At the HSE level, CrTaO4F3 (Cc) shows a calculated direct band gap of 4.01 eV.